m-HfO2, interstitial Rh atom, net spin 1 μB at charge +4 and 0 μB at charge +3
functional: r²SCAN
remark: an unsure charge correction; one charge would lose its carrier to a band; such values missed their lab check
effective phonon energy (charge +4, along the +4/+3 configuration coordinate): 33 meV
relaxation energy (charge +3, from the geometry of charge +4): 0.69 eV
Huang Rhys factor (charge +3, from the geometry of charge +4): 15
effective phonon energy (charge +3, along the +4/+3 configuration coordinate): 35 meV
emission width at 0 K (electron capture at charge +4): 0.47 eV